Computed values

With DD-r2SCAN, we obtain for Pd at the Si position in 4H-SiC (h configuration on the Si sublattice, M(q = +1) = 1 μ_B, M(q = 0) = 2 μ_B) (remark: from an extrapolated curve; such barriers missed their lab check, and real ones can be far lower) a classical h⁺ capture barrier (CCD curve crossing, q_initial = 0) of 0.61 eV.

With hybrid DFT (HSE06), we obtain for a Ga dangling bond (backed by three N) near the interface of SiO2 on the polar faces of GaN (0.7 Å into the GaN from interface 1, the Ga face, (0001), of GaN against SiO2, total charge 0, reaction: Ga-H + H′2 → Ga-H′ + HH′) (remark: one path at one site in one model; an end point may not be fully relaxed; more than one step, with one saddle converged; not checked against measurements) a ΔE‡ (forward) of 0.65 eV.

Calculations on a-CuAl (structure obtained by quenching the liquid) with DFT (PBEsol) (remark: a learned potential made the glass) yield a N(EF) of 0.28 states/(eV atom) and an energy above the C2/m crystal of 0.118 eV/atom.

Calculations on the reaction [C2H3O2]* + Mo(C6H6)2 → [C2H3O2]Mo(C6H6)* + C6H6 at a full inhibitor layer of acetic acid (bound by AcOH → C2H3O2* + ½ H2; 7.4 per nm²) on W (110), bare (cell footprint 1.48 nm², gas pressure set to 10 Pa) with transition-state theory on r2SCAN+rVV10 (remark: not checked against measurements; a lower path may exist; a structure isn't fully relaxed; from a constrained structure, not a true saddle; with estimated vibrations) yield a log₁₀ of the net reaction rate per surface site (s⁻¹) at 150 °C, side reactions ignored of -23.5, a log₁₀ of the net reaction rate per surface site (s⁻¹) at 250 °C, side reactions ignored of -19.2 and a log₁₀ of the net reaction rate per surface site (s⁻¹) at 350 °C, side reactions ignored of -16.1.

With hybrid DFT (HSE06), we obtain for a Si atom (bonded to 3 N at 1.68 to 1.75 Å and 1 Si at 2.39 Å; 0.8 Å into the amorphous Si3N4 from the interface) in a stack of Si3N4 on Si(001) (remark: one small model of the interface) a ground-state IAO charge of Si of 1.19 e.

With transition-state theory on r2SCAN-D4//PBE0-D3(BJ), we obtain for the gas-phase reaction AsH2(NEt2) → AsH2(NHEt) + C2H4 (remark: not checked against measurements) a log10 of the high-pressure-limit unimolecular rate constant k∞ in s⁻¹ at 200 °C of -14.6, a log10 of the high-pressure-limit unimolecular rate constant k∞ in s⁻¹ at 300 °C of -9.7 and a log10 of the high-pressure-limit unimolecular rate constant k∞ in s⁻¹ at 400 °C of -6.2.

Calculations on gaseous WEtF5 (name: ethylpentafluorotungsten) with binary-encounter-Bethe (BEB) theory on Hartree-Fock orbitals with an ωB97M-V threshold (remark: not checked against measurements; Hartree-Fock's electronic state may differ from DFT's) yield a total ionisation cross section σ_ion for 12 eV electrons of 0.0713 Å², a total ionisation cross section σ_ion for 15 eV electrons of 0.357 Å², a total ionisation cross section σ_ion for 20 eV electrons of 1.71 Å², a total ionisation cross section σ_ion for 30 eV electrons of 5.74 Å², a total ionisation cross section σ_ion for 50 eV electrons of 10.1 Å² and a total ionisation cross section σ_ion for 70 eV electrons of 11.9 Å².

With LAK on r2SCAN geometries, we obtain for an H atom (of a hydroxyl; nearest O at 0.976 and 2.03 Å; its O has Ga at 2.04 Å (which has 5 O), In at 2.26 Å (5 O), In at 2.42 Å (6 O)) at interstitial H (charge +1; as a hydroxyl; nearest metals Ga at 2.5 Å, In at 2.8 Å, In at 2.9 Å, In at 3.0 Å and In at 3.0 Å) in reduced-density amorphous InGaZnO4 (ρ = 4.75 g cm⁻³) (remark: such values missed their lab check, which had only other elements; a learned potential made the glass; includes a lasting rearrangement of the glass) a ²H quadrupolar coupling constant (C_Q) of 0.262 MHz and a η (EFG) of 0.04.

With optB88-vdW//rev-vdW-DF2, we obtain for the splitting of the adsorbed acetylacetonate complex MoO(acac) into surface-bound Mo(acac) and O species on Mo(321) (acac: acetylacetonate) (remark: this method puts whole depositions too far uphill) a reaction energy E_rxn, non-interacting separate adsorbates of 0.39 eV.

Calculations on Mg in place of one Si atom 4.2 Å below the Si-terminated MnP-type RhSi(011) surface (axes b < a < c) with rev-vdW-DF2 (remark: this method missed its lab check on pure metals) yield a formation energy of substitutional Mg on the Si site (referenced to the elemental solids) of 1.49 eV.

With LAK on r2SCAN geometries, we obtain for the O atom (of those within 4 Å) whose 1s level changes most at an O vacancy (charge +2) in amorphous In-Ga-O with In:Ga = 1:5 (remark: such values missed their lab check; a learned potential made the glass; some sites aren't minima in HSE06; some sites include a lasting rearrangement of the glass) a ¹⁷O C_Q magnitude (mean of 8 sites) of 4.92 MHz, a lowest absolute value of C_Q(¹⁷O) across 8 sites of 2.82 MHz, an upper end of the range of ¹⁷O C_Q magnitudes across 8 sites of 6.60 MHz and a 1σ variation over 8 sites in the unsigned ¹⁷O NMR quadrupolar coupling C_Q of 1.43 MHz.

Calculations on SiBrCl adsorbed on Si-terminated ZrSi2(021) (axes c < a < b) with RPBE//rev-vdW-DF2 (remark: the same calculation in rev-vdW-DF2 missed its lab check; some starts fell apart, so it may be short-lived) yield an energy of formation from HCl(g), SiH4(g), HBr(g) and H2(g) of -1.78 eV.

Calculations on vanadium (V, which isn't a vacancy) on B's site in BN (F-43m) (in its lowest form at each charge) with hybrid DFT (HSE06) (remark: not checked against measurements) yield a formation energy change ΔE_form at the VBM for defect charge +1 and a -1.5% hydrostatic change in cell volume of 389 meV, a formation energy change ΔE_form at the VBM for defect charge +1 and a +1.5% hydrostatic change in cell volume of -378 meV, a formation energy shift for q = +1 at EF = EV under -2% in-plane biaxial strain on (001), energetically preferred orientation of 809 meV, a formation energy shift for q = +1 at EF = EV under +2% in-plane biaxial strain on (001), energetically preferred orientation of -668 meV, a ΔE_form (-1% strain, uniaxial stress ∥ [110], q = +1, EF at VBM, most stable orientation) of 227 meV and a ΔE_form (+1% strain, uniaxial stress ∥ [110], q = +1, EF at VBM, most stable orientation) of -169 meV.

Calculations on an O atom (neighbours Zn at 1.82 Å (which has 3 O), Zn at 1.87 Å (3 O), Zn at 1.88 Å (4 O); 3.6 Å from the defect) at an O vacancy (charge +1; the missing O was bonded to 1 Ga and 3 Zn; nearest metals Zn at 1.7 Å, Zn at 1.9 Å, Zn at 2.2 Å, Zn at 2.9 Å and Ga at 2.9 Å) in amorphous In-Ga-Zn-O (In:Ga:Zn = 1:3:6) with LAK on r2SCAN geometries (remark: not checked against measurements; a learned potential made the glass; this form is never the stable one in HSE06) yield an oxygen-17 isotropic hyperfine coupling (HFC) of -23.2 MHz, a principal value of A(¹⁷O) with the smallest magnitude of -16.5 MHz, a principal value of A(¹⁷O) with the second-largest magnitude of -16.7 MHz and a ¹⁷O hyperfine tensor eigenvalue of greatest magnitude of -36.6 MHz.

With r2SCAN+rVV10, we obtain for polar orthorhombic (Pca21) Hf0.5Zr0.5O2 with Sc on 12.5% of the cation sites and Ta on 12.5% of the cation sites (no applied stress, one quasirandom Hf12Zr12Sc4Ta4O64 supercell, single-domain homogeneous reversal by way of the T phase (P4_2/nmc)) a transition-state volume per cation of 33.26 Å^3 and a calculated E_gap (at the transition state) of 4.24 eV.

With RPBE-D3//r2SCAN+rVV10, we obtain for trisilylamine adsorbed on dried amorphous SiO2, with strained, exposed Si and 1.4 free OH per nm² (coverage 0.69 per nm², reacted: split into Si2NH6 (on Si) and SiH3 (on O), 1 Si-N bond opened) (remark: the same calculation in r2SCAN+rVV10 missed its lab check; one small patch, and a learned potential made the glass; the surface is metastable, as it has a lower form; other products may be lower) an E_ads for reactive adsorption from the gas phase (negative if exothermic) of -2.21 eV.

Calculations on the gas-phase dissociative ionization e⁻ + MgCp(NHMe) → Mg(NHMe) + Cp⁺ + 2 e⁻ with r2SCAN-D4//ωB97X-D3(BJ) (remark: not checked against measurements) yield a thermodynamic energy threshold E_thr at 0 K of 11.60 eV.

Calculations on an isolated slab with 6 metal-atom layers built from bulk ferroelectric Pca21 ZrO2 in the (100) orientation (polar axis c, 1×2 cell, bare, doped with 1 Al for Zr and 1 interstitial H per 51 Å² cell, dopants in the second cation layer) with one-shot HSE06 on r2SCAN+rVV10 orbitals and geometries (remark: not checked against measurements; the doped film is only metastable; the k-mesh can miss a band edge) yield an IE (dopant-side face) of 8.05 eV, an energy from the valence band maximum to the vacuum level at the far face of 8.35 eV, an electron affinity χ on the dopant side of 2.97 eV, an electron affinity χ on the far side of the film of 3.28 eV and a calculated E_gap (counting any surface states) of 5.07 eV.

Calculations on As-substituted 4H-SiC (P63mc, dopant concentration 7.6×10²⁰ cm⁻³, 1.56% of C positions) (neutral impurity under periodic boundary conditions, hexagonal-layer site surrounded by 4 Si, site-symmetry group 3m, cell held at the undoped r2SCAN lattice, without spin-orbit coupling) with HSE06 on r2SCAN geometries (remark: not checked against measurements; another form is close in energy, and other methods may prefer it) yield an energy shift of the top of the valence band on doping, with the cores of the host atoms lined up of 0.035 eV, a Bloch spectral weight of the VB edge of 93 %, an As contribution to the valence band maximum of 4.7 %, a doping-induced conduction band edge shift (aligned at the host cores) of -0.094 eV, an unfolded weight at the conduction band edge Ec of 92 % and a fraction of the conduction band edge state on arsenic of 1.4 %.

Calculations on the formation of CoH(CH2CHCH2)(SiHCl2)(CO)2 from Co(CH2CHCH2)(CO)2 and SiH2Cl2 by gas-phase oxidative addition with ωB97X-D3(BJ) (remark: a species has a lower, rearranged form; the bond is only partly broken in the product) yield a reaction entropy ΔSr (298 K, 1 bar) of -180.2 J/(mol K) and a zero-point energy correction to the reaction enthalpy of 7.7 kJ/mol.

Calculations on AsH3 adsorption on clean Ia-3 Y2O3(111) (molecular adsorbate, areal density 0.52 nm⁻²) with r2SCAN+rVV10 (remark: at best metastable, as a reacted form is lower in r2SCAN+rVV10) yield a sum of the net atomic Bader charges over the adsorbate of 0.00 e and an adsorption-induced vacuum level shift of -0.14 eV.

Calculations on a-Ti54B36N10 (structure obtained by quenching the liquid) with DFT (PBEsol) (remark: some light atoms bonded to each other; a learned potential made the glass) yield a N(EF) of 0.61 states/(eV atom).

With DFT (PBEsol), we obtain for barium-doped ZrO2 in the polar Pca2_1 phase, Ba on 3.12% of cation sites with compensating V_O on 1.56% of O sites (ε_biax = -2%, (001) film, one Zr31BaO63 SQS, monodomain, axes: 1 long, 3 along P (P = 0 in fluorite)) (remark: not checked against measurements; functionals disagree widely) a piezoelectric coefficient e33 of -0.98 C/m².

With RPBE//r2SCAN+rVV10, we obtain for the reaction O-H* + SiMe2(NMe2)2 → O-SiMe2(NMe2)* + HNMe2 (SiMe2(NMe2)2 = bis(dimethylamino)dimethylsilane) on TiN(111) with a full monolayer of O at the next-layer N lattice sites and 1/3 ML H bonded to O (supercell area of 0.93 nm²) (remark: not checked against measurements) an energy of the separated products relative to the separated reactants of 0.00 eV.

Calculations on an isolated system of one neutral arsenic atom and one neutral tantalum atom (unrestricted formalism, lowest electronic state obtained) with scalar-relativistic r2SCAN yield a ⟨S²⟩ value at R = 1.4 Å of 6.02, a ⟨S²⟩ value at R = 1.5 Å of 6.02, a ⟨S²⟩ value at R = 1.6 Å of 0.88, a ⟨S²⟩ value at R = 1.8 Å of 0.85, a ⟨S²⟩ value at R = 2 Å of 0.87 and a ⟨S²⟩ value at R = 2.2 Å of 2.07.

Calculations on missing oxygen atom in amorphous In-Zn oxide with an In-to-Zn atomic ratio of 1:1 (mean value over samples) with hybrid DFT (HSE06) (remark: a learned potential made the glass; not checked against measurements) yield a percolation barrier for migration, referenced to the deepest site, charge +2 of 1.27 eV.

Calculations on Sn-doped 4H-SiC (P6₃mc, 1.3×10²¹ cm⁻³, 2.78% of Si sites substituted) (neutral impurity under periodic boundary conditions, hexagonal-layer site surrounded by 4 C, site-symmetry group 3m, cell held at the undoped r2SCAN lattice, without spin-orbit coupling) with HSE06 on r2SCAN geometries (remark: not checked against measurements; another form is close in energy, and other methods may prefer it) yield a ratio of doped to pristine conduction band velocity where EF would lie with one electron per dopant, corrected for the array's zone folding of 1, a fraction of spectral weight remaining in the unfolded conduction band at the one-electron-per-dopant filling level of 96 %, a Sn contribution to the conduction band at the energy reached by filling it with one electron per dopant of 2.2 % and a contribution of the replaced host atom to the conduction band before doping, at the Fermi level for one electron per dopant of 1.9 %.

Calculations on CsCl-type LuCd (r2SCAN-optimized geometry) with r2SCAN with spin–orbit coupling yield a resistivity–mean free path product, constant-λ approximation of 12.5 ×10⁻¹⁶ Ω m².

Calculations on the reaction Ge2H6(g) + H* → GeH3* + GeH4(g) (exchange with a surface group; the molecule's Ge atom gives one of its own H atoms to the leaving group, and takes the surface's) at a surface Si atom on Si(001)-2x1:H containing one Ge atom in the subsurface position right below the reaction site (surface supercell of 2.36 nm²) with ωB97M-V//r2SCAN+rVV10 with a CCSD(T) cluster correction (remark: not checked against measurements; the saddle covers only part of the step) yield a forward reaction barrier from the adsorbed state of 1.79 eV, a transition state energy with respect to the isolated reactants of 1.31 eV, a backward barrier from the adsorbed products of 1.66 eV and a ΔE‡_overall, largest rise from any state to a subsequent one, desorption step included of 1.79 eV.

With DFT (LDA), we obtain for zinc-doped Hf0.5Zr0.5O2 in the polar Pca2_1 phase, Zn on 6.25% of cation sites with compensating V_O on 3.12% of O sites (fully relaxed, single Hf15Zr15Zn2O62 SQS) (remark: not checked against measurements) an ε∞ (mean) of 5.24.

With DFT (PBEsol), we obtain for polar orthorhombic (Pca21) HfO2 with Sc on 12.5% of the cation sites and Ta on 12.5% of the cation sites (no applied stress, one quasirandom Hf24Sc4Ta4O64 supercell, single-domain homogeneous reversal by way of the T phase (P4_2/nmc)) (remark: the same calculation in r2SCAN+rVV10 missed its lab check; the tetragonal structure is distorted; real films switch at far lower fields) an ideal coercive field from the steepest point of the switching energy profile, forward of 17.3 MV/cm and an intrinsic switching field from the maximum slope of the energy path, backward of 18.0 MV/cm.

With PBE0-D3(BJ)//ωB97X-D3(BJ), we obtain for the gas-phase dissociative electron attachment e⁻ + InF3(NCMe) → InF2(NCMe)⁻ (as loosely held pieces) + F (NCMe: acetonitrile) (remark: not checked against measurements) a thermodynamic energy threshold E_thr at 0 K of 1.51 eV.